Calculated properties

Si(001)/SiO2 system, Si dangling bond (backed by three Si, a model of the Pb1 centre) near the interface, 0.6 Å into the Si from interface 2, total charge 0, reaction: Si-H + HF → Si-F + H2 by hybrid DFT (HSE06) (remark: one path at one site in one model; not checked against measurements) → Ea (forward) 1.62 eV
regular Hf-O bond near the interface of monoclinic HfO2(001) on amorphous SiO2, 0.3 Å into the monoclinic HfO2 from interface 1, total charge 0, reaction: Hf-O + H2 → Hf-H + H-O by r2SCAN+rVV10 (remark: one path at one site in one model; not checked against measurements) → Ea (forward) 1.69 eV, reverse activation energy 0.53 eV, reaction energy ΔEr (EFS − EIS) 1.17 eV